DFT results

- amorphous InGaZnO4 (cooled at 270 K/ps), O atom (bonded to 1 In and 2 Ga; 2.72 Å from the defect) at interstitial H (charge -1; as H on metal; nearest metals Ga at 1.6 Å, Ga at 2.2 Å, In at 2.2 Å, Ga at 2.8 Å and Zn at 3.0 Å): LAK on r²SCAN geometries (remark: such values missed their lab check; a learned potential made the glass; usually not the lowest form at this charge) ¹⁷O quadrupolar coupling constant C_Q 4.86 MHz